optB86b-vdW on r²SCAN geometries run on Ti2AlC in P6_3/mmc, No. 194, germanium hopping between interstitial positions (remark: not checked against measurements) finished: migration barrier within the (001) plane = 0.17 eV, E_m (3D), upper bound = 7.32 eV, dissolution energy of Ge at the rate-limiting saddle point (reference: bulk germanium) = 0.31 eV
RPBE on r²SCAN geometries run on Ti2AlN in P6_3/mmc, No. 194, vanadium hopping between interstitial positions (remark: not checked against measurements) finished: migration barrier within the (001) plane = 0.37 eV, E_m (3D), upper bound = 5.19 eV, dissolution energy of V at the rate-limiting saddle point (reference: bulk vanadium) = 3.47 eV
r2SCAN meta-GGA run on Ta2AlC in P6_3/mmc, No. 194, bismuth diffusing by the vacancy mechanism, Al-site substitutional–vacancy pair, vacancy also on the Al site (remark: not checked against measurements; activation energies built on it missed their lab check) finished: migration barrier within the (001) plane = 0.69 eV, highest saddle-point energy for solute jumps, relative to the most stable solute–vacancy pair = 0.43 eV
HSE06 hybrid DFT run on cubic Y2O3 in Ia-3, Hf migration by the vacancy mechanism, path: the lowest for long-range travel, on Y's site, paired with a vacancy of Y, charge -2 (remark: not checked against measurements) finished: E_m = 3.53 eV
DFT (PBEsol) run on rutile tin dioxide in P4_2/mnm, No. 136, Va_Sn-mediated Hf_Sn diffusion, path: the lowest for long-range travel along one line, charge -4 (remark: depends on the cell's size; not checked against measurements) finished: E_m = 3.22 eV, migration volume (positive if pressure raises the barrier) = 0.0 Å^3, slope of migration energy vs. tensile biaxial strain in the (001) plane = -30 meV/%, minimum strain derivative of the migration barrier over orientations, uniaxial stress along [100] (tensile strain positive) = -84 meV/%, max. dE_m/dε over orientations (uniaxial stress ∥ [100], tensile ε > 0) = 72 meV/%
PBEsol on r²SCAN geometries run on VN in P-6m2, Zn migration by the vacancy mechanism, on V's site, paired with a vacancy of V (remark: not checked against measurements; a structure wasn't relaxed in its final electronic state; activation energies built on it missed their lab check) finished: migration barrier within the (001) plane = 2.79 eV, E_m (3D), upper bound = 3.20 eV, highest saddle-point energy for solute jumps, relative to the most stable solute–vacancy pair = 1.12 eV
PBEsol on r²SCAN geometries run on ScAl in Pm-3m, No. 221, aluminum diffusion via vacancies, diffusion of the material's own atoms (remark: not checked against measurements; the whole cell distorts, so it may depend on the cell's size; an upper bound; activation energies built on it missed their lab check) finished: 3D migration barrier = 2.57 eV
RPBE run on diffusion of the pair of substitutional Cu and a vacancy on Si sites along the (011) twin boundary in MnP-type NiSi (remark: not checked against measurements; a path might leave an antisite behind) finished: migration activation energy E_a,m parallel to [100] = 1.27 eV, excess migration barrier over bulk for the easiest direction = 0.23 eV, migration barrier in the easiest direction minus the bulk's, plus the segregation energy = -0.06 eV
RPBE on r²SCAN geometries run on Ni2Al3 in P-3m1, No. 164, tin diffusing by the vacancy mechanism, starting from Sn_Ni + V_Ni, lowest-energy pair with Sn moved to the Al site (remark: not checked against measurements; an upper bound; activation energies built on it missed their lab check) finished: migration barrier within the (001) plane = 2.39 eV, E_m (3D), upper bound = 2.70 eV, highest saddle-point energy for solute jumps, relative to the most stable solute–vacancy pair = 1.79 eV
r2SCAN meta-GGA run on tantalum hemicarbide (Ta2C) in P-3m1, No. 164, platinum diffusing by the vacancy mechanism, Ta-site substitutional–vacancy pair, vacancy also on the Ta site (remark: not checked against measurements; activation energies built on it missed their lab check) finished: migration barrier within the (001) plane = 3.07 eV, E_m (3D), upper bound = 5.46 eV, highest saddle-point energy for solute jumps, relative to the most stable solute–vacancy pair = 2.07 eV
r2SCAN meta-GGA run on boundary diffusion of the substitutional-Co/Rh-site-vacancy pair along the Σ3 (111) symmetric tilt boundary with [1-10] tilt axis in CsCl-type RhAl (remark: not checked against measurements; a path might leave an antisite behind; may depend on the cell's width) finished: migration activation energy E_a,m parallel to [1-10] = 2.28 eV, migration activation energy E_a,m parallel to [11-2] = 2.28 eV, excess migration barrier over bulk for the easiest direction = -1.35 eV, migration barrier in the easiest direction minus the bulk's, plus the segregation energy = -1.55 eV
optB86b-vdW on r²SCAN geometries run on ruthenium (Ru) in P6_3/mmc, No. 194, osmium diffusing by the vacancy mechanism, Ru-site substitutional–vacancy pair, vacancy also on the Ru site (remark: not checked against measurements) finished: 3D migration barrier = 2.60 eV, highest saddle-point energy for solute jumps, relative to the most stable solute–vacancy pair = 2.60 eV, vacancy–solute binding energy, positive for attraction = 0.02 eV
RPBE on r²SCAN geometries run on niobium trialuminide (NbAl3) in I4/mmm, No. 139, cobalt diffusing by the vacancy mechanism, Al-site substitutional–vacancy pair, vacancy also on the Al site (remark: not checked against measurements; activation energies built on it missed their lab check) finished: migration barrier within the (001) plane = 1.20 eV, E_m (3D), upper bound = 1.36 eV, highest saddle-point energy for solute jumps, relative to the most stable solute–vacancy pair = 1.20 eV
PBEsol on r²SCAN geometries run on tungsten disilicide (WSi2) in I4/mmm, No. 139, rhenium hopping between interstitial positions (remark: not checked against measurements) finished: migration barrier within the (001) plane = 1.37 eV, 3D migration barrier = 1.94 eV
DFT (PBEsol) run on diffusion of the pair of substitutional P and a vacancy on Ni sites along the Σ3 (112)[1-10] symmetric tilt grain boundary in CsCl-type NiAl (remark: not checked against measurements; a path might leave an antisite behind; a lower path may exist) finished: migration activation energy E_a,m parallel to [11-1] = 2.62 eV
RPBE run on diffusion of the interstitial H along the coincidence interface of RuAl(110) with N-terminated TiN(111), matched at 13:21 surface cells, rotated by 11.3°, TiN strained by 1.7% and -1.2% (remark: the same calculation in r2SCAN missed its lab check; an idealized interface) finished: migration activation energy E_a,m parallel to [001] = 0.48 eV, migration activation energy E_a,m parallel to [1-10] = 0.48 eV, excess migration barrier over bulk for the easiest direction = 0.29 eV, migration barrier in the easiest direction minus the bulk's, plus the segregation energy = 0.04 eV
r²SCAN+rVV10 run on diffusion of the pair of substitutional S and a vacancy on Si sites along the coincidence interface of C54 TiSi2(001) with two sheets of graphene, matched at 1:4 surface cells, rotated by 0.1°, graphene strained by -2.8% and -3.4%, with a the shortest axis and c the longest (remark: the same calculation in r2SCAN missed its lab check; an idealized interface) finished: migration activation energy E_a,m parallel to [110] = 2.62 eV, E_a for in-plane migration perpendicular to [110] = 2.62 eV, excess migration barrier over bulk for the easiest direction = 1.71 eV, migration barrier in the easiest direction minus the bulk's, plus the segregation energy = -1.32 eV
r2SCAN meta-GGA run on titanium disilicide (TiSi2) in Cmcm, No. 63, zinc hopping between interstitial positions, axes a < c < b (remark: not checked against measurements) finished: energy barrier for migration parallel to [100] = 1.61 eV, migration barrier within the (010) plane = 1.63 eV, 3D migration barrier = 2.56 eV, dissolution energy of Zn at the rate-limiting saddle point (reference: bulk zinc) = 5.19 eV
optB86b-vdW on r²SCAN geometries run on molybdenum mononitride (MoN) in Pnma, No. 62, rhodium hopping between interstitial positions, cell edges ordered b < c < a (remark: not checked against measurements; the perfect host can distort, which makes this less sure) finished: energy barrier for migration parallel to [010] = 1.95 eV, 3D migration barrier = 2.28 eV, dissolution energy of Rh at the rate-limiting saddle point (reference: bulk rhodium) = 9.14 eV
DFT (PBEsol) run on diffusion of the pair of substitutional W and a vacancy on Al sites in bulk θ-CuAl2 (remark: not checked against measurements) finished: migration energy barrier = 1.18 eV
RPBE run on diffusion of the interstitial O along the coincidence interface of tetragonal MoSi2(110) with TiN(001), 6:12 heterointerface supercell, azimuthal angle 1.7°, misfit strain of 2.7% and -3.8% accommodated in TiN (remark: the same calculation in r2SCAN missed its lab check; an idealized interface) finished: migration activation energy E_a,m parallel to [-111] = 0.82 eV, E_a for in-plane migration perpendicular to [-111] = 0.82 eV, excess migration barrier over bulk for the easiest direction = 0.00 eV, migration barrier in the easiest direction minus the bulk's, plus the segregation energy = -3.12 eV
RPBE on r²SCAN geometries run on RhSi in Pnma, Ir migration by the vacancy mechanism, starting from Ir on Si's site and a vacancy of Si, whose lowest pair has Ir moved to Rh's site, axes b < a < c (remark: not checked against measurements; activation energies built on it missed their lab check) finished: energy barrier for migration parallel to [010] = 0.83 eV, E_m (3D), upper bound = 1.62 eV, highest saddle-point energy for solute jumps, relative to the most stable solute–vacancy pair = 0.83 eV
optB86b-vdW on r²SCAN geometries run on W2N in I41/amd, Ni migration by the interstitial mechanism (remark: not checked against measurements; the host's order may not be its lowest; a lower, disordered structure isn't counted) finished: 3D migration barrier = 2.50 eV, dissolution energy of Ni at the rate-limiting saddle point (reference: bulk nickel) = 5.34 eV
RPBE on r²SCAN geometries run on niobium monocarbide (NbC) in Fm-3m, No. 225, beryllium diffusing by the vacancy mechanism, Nb-site substitutional–vacancy pair, vacancy also on the Nb site (remark: not checked against measurements; the ideal crystal is unstable in this method; activation energies built on it missed their lab check) finished: 3D migration barrier = 2.94 eV, highest saddle-point energy for solute jumps, relative to the most stable solute–vacancy pair = 1.80 eV
RPBE run on diffusion of the interstitial O along the coincidence interface of Si-terminated NiSi2(111) with Ti-terminated TiN(111), 7:12 heterointerface supercell, azimuthal angle 10.9°, misfit strain of -2.8% and -2.8% accommodated in TiN (remark: the same calculation in r2SCAN missed its lab check; an idealized interface) finished: migration activation energy E_a,m parallel to [-101] = 1.12 eV, migration activation energy E_a,m parallel to [1-21] = 1.12 eV, excess migration barrier over bulk for the easiest direction = 0.28 eV, migration barrier in the easiest direction minus the bulk's, plus the segregation energy = -1.49 eV
PBEsol on r²SCAN geometries run on AuAl2 in Fm-3m, Nb migration by the vacancy mechanism, on Al's site, paired with a vacancy of Al (remark: not checked against measurements; activation energies built on it missed their lab check) finished: 3D migration barrier = 1.46 eV, highest saddle-point energy for solute jumps, relative to the most stable solute–vacancy pair = 1.46 eV
r2SCAN meta-GGA run on IrAl in Pm-3m, No. 221, scandium diffusing by the vacancy mechanism, Ir-site substitutional–vacancy pair, vacancy also on the Ir site (remark: not checked against measurements; the ideal crystal is unstable in this method; an upper bound; activation energies built on it missed their lab check) finished: 3D migration barrier = 5.10 eV, highest saddle-point energy for solute jumps, relative to the most stable solute–vacancy pair = 1.82 eV
RPBE run on diffusion of the pair of substitutional Cl and a vacancy on Ru sites along the Σ5 (210)[001] symmetric tilt grain boundary in CsCl-type RuAl (remark: not checked against measurements) finished: migration activation energy E_a,m parallel to [1-20] = 3.87 eV
PBEsol on r²SCAN geometries run on ruthenium monosilicide (RuSi) in Pm-3m, No. 221, vanadium diffusing by the vacancy mechanism, Si-site substitutional–vacancy pair, vacancy also on the Si site (remark: not checked against measurements; a moment differs between the k-meshes; activation energies built on it missed their lab check) finished: 3D migration barrier = 3.88 eV
r2SCAN meta-GGA run on Ti in P63/mmc, Ru migration by the vacancy mechanism, on Ti's site, paired with a vacancy of Ti (remark: not checked against measurements; a lower path may be missing) finished: migration barrier within the (001) plane = 0.74 eV, highest saddle-point energy for solute jumps, relative to the most stable solute–vacancy pair = 0.74 eV
r2SCAN meta-GGA run on diffusion of the interstitial C along the coincidence interface of Si-terminated NiSi2(111) with Si-terminated 3C-SiC(111), matched at 9:13 surface cells, rotated by 13.9°, SiC strained by 2.9% and 2.9% (remark: this method missed its lab check; an idealized interface; some host atoms leave their sites in the lowest form) finished: migration activation energy E_a,m parallel to [-101] = 1.84 eV, migration activation energy E_a,m parallel to [1-21] = 1.84 eV, excess migration barrier over bulk for the easiest direction = 1.27 eV, migration barrier in the easiest direction minus the bulk's, plus the segregation energy = -0.60 eV
r2SCAN meta-GGA run on diffusion of the interstitial O along the coincidence interface of RuAl(110) with O-terminated α-quartz SiO2(0001), 10:6 heterointerface supercell, azimuthal angle 0°, misfit strain of 1.1% and -1% accommodated in SiO2 (remark: this method missed its lab check; an idealized interface; the host has moments that may be an artifact; not relaxed in its magnetic state; the interface was relaxed in a higher electronic state) finished: migration activation energy E_a,m parallel to [001] = 2.45 eV, migration activation energy E_a,m parallel to [1-10] = 2.25 eV, excess migration barrier over bulk for the easiest direction = 0.66 eV, migration barrier in the easiest direction minus the bulk's, plus the segregation energy = -2.50 eV